When Ni3Pt5GeSi3 in Pm is calculated with DFT (PBEsol) (remark: doubtful: it includes the strain energy of another functional's geometry), the ΔE_mix vs. Pm Ni8GeSi3 and Pm Pt8GeSi3 is 39.19 meV per atom. When ordered NiPt3Ge0.5Si1.5 in Pm is calculated with PET-OMat-S (machine-learned potential) (remark: doubtful: the cell and its end members may not have kept one structure), the ΔE_mix vs. Pm Ni8GeSi3 and Pm Pt8GeSi3 is 15.19 meV per atom.